Task: estimate the HSE06 hybrid DFT result for the hexagonal Mg₃Zr₄(0001) surface (space group P6₃/m) (thickness t = 7.5 Å).
Answer: WF 3.98 eV

Q: What does HSE06 hybrid DFT give for the orthorhombic CaPtAl₄(110) surface (space group Cmcm) (thickness t = 8.1 Å) (remark: doubtful: the cells may differ in a second way, such as a distortion that only some of them made, so their differences needn't come from the stated change)?
A: The WF is 3.76 eV.

Q: What does MACE-MPA-0 (machine-learned potential) give for orthorhombic CaPbSn₂S₄ (space group Imma)?
A: The K0 is 56 GPa.

Task: estimate the PBEsol+DMFT result for rhombohedral VTe₂H (space group R3m).
Answer: maximum dynamically screened moment of a d shell in the paramagnetic state 0.000 Bohr magnetons and largest unscreened (instantaneous) d-shell local moment 1.812 Bohr magnetons

Q: What does r²SCAN+rVV10 give for the tetragonal HfMn₂P₂(100) surface (space group I4/mmm) (thickness t = 5.7 Å) (remark: doubtful: it includes the strain energy of another functional's geometry)?
A: The surface energy is 2.21 J m⁻².

Q: What does r2SCAN meta-GGA give for the hexagonal ordered Hf₀.₅Zr₀.₅Sb₀.₅As₀.₅(112̄0) surface (space group P6̄m2) (thickness t = 3.9 Å)?
A: The mean NN distance is 2.681 Å, the extent of the slab's atomic coordinates along the surface normal is 3.253 Å and the shortest interatomic distance is 2.608 Å.

Task: estimate the r²SCAN+D3(BJ) result for sulfur-site tellurium (TeS) (site 2 of 2) in orthorhombic ZrSSe (space group Pmn2₁) (doped with 6.25% tellurium).
Answer: lattice parameter a 3.740 Å, lattice parameter b 6.472 Å, lattice parameter c 12.35 Å, mean dopant–neighbour distance over the 3 closest atoms 2.887 Å and relative change in volume per atom 1.412 %

Q: What does HSE06 hybrid DFT give for tetragonal Rh₃Cu (space group I4/mmm)?
A: The N(E) within ~0.4 eV of EF is 0.745 states/eV per atom.

Task: estimate the DFT (PBEsol) result for tetragonal Ba₃EuH₄Cl₄ (space group I4mm).
Answer: crystallographic density Dx 4.662 g/cm3, mean NN distance 2.701 Å, lattice parameter a 6.018 Å, lattice parameter c 13.96 Å, average distance between Eu and its 4 nearest neighbours 2.413 Å and average distance between Ba and its 4 nearest neighbours 2.622 Å

Q: What does r2SCAN meta-GGA give for the tetragonal YMnNiGe₂(100) surface (space group I4̄m2) (thickness t = 6.0 Å)?
A: The N(E) within ~0.2 eV of EF is 0.545 states/eV per atom and the largest local spin magnetic moment μ_spin is 4.032 Bohr magnetons.

Task: estimate the GAM result for VSn2O6 (space group C2/m).
Answer: ΔHf -1.56 eV atom⁻¹

Task: estimate the HSE06 hybrid DFT result for the cubic MgScPtAu(110) surface (space group F4̄3m) (thickness t = 4.6 Å).
Answer: WF 3.75 eV

Q: What does SCAN give for monoclinic HfTaNb₄B₈ (space group C2/m)?
A: The N(E) within ~0.4 eV of EF is 0.239 states/eV per atom.

Task: estimate the DFT-LDA result for a neutral iridium monovacancy (VIr) (5-fold site) in orthorhombic NpIr₂Si₂ (space group Cmme) (30-atom supercell) (remark: not the ground state).
Answer: N(E) within ~0.4 eV of EF 1.735 states/eV per atom, DOS spin polarization near EF 69.95 %, net μ_spin per cell 20.6 Bohr magnetons and largest local spin magnetic moment μ_spin 3.252 Bohr magnetons

Task: estimate the r²SCAN+D3(BJ)-ATM result for the (11-20) surface of MgLaSc2Pd4 (space group R-3m) (11.4 Å film) (remark: doubtful: it includes the strain energy of another functional's geometry).
Answer: surface energy 1.40 J m⁻²

Task: estimate the HISS result for orthorhombic URuB₄ (space group Cmmm).
Answer: calculated band gap Eg 0.00 eV